Crystal	Space group	Case	Functional	Remark	E_f [eV]
Zr₄CO	P2/m	neutral interstitial C, 24-atom cell, from the pure elements	r²SCAN-L	doubtful: it includes the strain energy of another functional's geometry	-2.0
SnGeSi₁₀	P3m1	neutral Ge antisite on the Si site (site 5 of 10), 48-atom cell, from the pure elements	BLYP	doubtful: it includes the strain energy of another functional's geometry	0.2
Mg₂YSi₂	P4/mmm	neutral Mg vacancy (site 2 of 2), 30-atom cell, from the pure elements	PET-MAD-S 1.6 (machine-learned potential)	-	0.7
Hf₅Se₇Te₃	Cm	neutral interstitial Te, 30-atom cell, from the pure elements	PET-OMAD-S+D3(BJ) (machine-learned potential)	-	2.6
In3Al4P2As5	Cm	neutral P-on-As antisite (site 4 of 5), 42-atom cell, from the pure elements	DFT (r2SCAN)	-	-0.1
Fe₉Co₂Pt	P4/mmm	neutral Co vacancy, 24-atom cell, from the pure elements	optB88-vdW	doubtful: it includes the strain energy of another functional's geometry	1.9
Y₈GaAl₂	P1̄	neutral interstitial Ga, 33-atom cell, from the pure elements	DFT (r2SCAN)	-	-0.7
RuCo₃Ge₃Si	R3	neutral Ru antisite on the Ge site, 32-atom cell, from the pure elements	DFT (PBEsol)	-	1.8
In4Al3AsSb6	Cm	neutral In vacancy (site 2 of 4), 42-atom cell, from the pure elements	hybrid DFT (HSE06)	doubtful: it includes the strain energy of another functional's geometry	3.1
Y2SSeH2	P-3m1	neutral Se-on-S antisite, 54-atom cell, from the pure elements	hybrid DFT (HSE06)	-	0.4
Rb₂PtH₄	P4₂/mnm	neutral Pt vacancy, 56-atom cell, from the pure elements	DFT (r2SCAN)	-	3.1
Ga₃Al₃P₄As₂	Cm	neutral Ga antisite on the As site (site 2 of 2), 36-atom cell, from the pure elements	DFT (PBEsol)	doubtful	2.6
Ta₄W₃Mo₄	C2/m	neutral W vacancy (next to 3 Mo, 3 Ta and 2 W), 44-atom cell, from the pure elements	DFT (PBEsol)	-	4.1
InAsS₃	-	neutral As antisite on the S site (next to 2 As and 1 In) in a sheet, 20-atom cell, from the pure elements	DFT (PBEsol)	-	1.3
Mo₂S₃Se	R3m	neutral Mo vacancy (site 1 of 4), 36-atom cell, from the pure elements	r²SCAN+rVV10	-	6.5
tetragonal bismuth oxybromide	P4/nmm	neutral O vacancy, 24-atom cell, from the pure elements	SevenNet-0+D3(BJ) (machine-learned potential)	doubtful	4.1